Computed values

Compound & Space group & Theory & Theoretical E_gap [eV] \\
\hline
GaLaSe2 & Pm, No. 6 & HSE06 & 0.93 \\
AlZnPS & R3m, No. 160 & HSEsol & 2.49 \\
AsIO5 & Cc, No. 9 & HSE06 & 3.95 \\
AlFe5Mn2 & I4/mmm, No. 139 & r2SCAN & 0.00 \\